Calculated properties

monoclinic ZrO2 (P21/c), Cu on Zr's site, charge +2, spin 3/2, about C1 symmetry, nucleus: O with 3 Zr at 2.09 to 2.16 Å, 3.93 Å from the atom with the most spin; r2SCAN on HSE06 geometries (remark: a lower, rearranged state exists; the ground state is unsure; in a test radical the isotropic part was over 25% off the all-electron value); ¹⁷O Fermi contact term: -3.64 MHz; uniaxial hyperfine constant b of the oxygen-17 nucleus (A∥ = a + 2b): -4.28 MHz
ordered Hf0.5Zr0.5O2 (Pc, no. 7), C_O-N_O associate, polar orthorhombic phase, Hf and Zr in alternate (001) planes, charge +1, on the O site with 2 Hf at 2.12 to 2.24 Å and 2 Zr at 2.15 to 2.26 Å and the O site with 2 Hf at 2.13 to 2.25 Å and 2 Zr at 2.13 to 2.26 Å, atom: N with 1 C at 1.32 Å, 2 Zr at 2.17 to 2.22 Å and 2 Hf at 2.39 to 2.71 Å, part of the defect; HSE06 ΔSCF on r2SCAN geometries (remark: such values missed their lab check); N 1s core-level shift with respect to N_O in the -1 charge state: 2.89 eV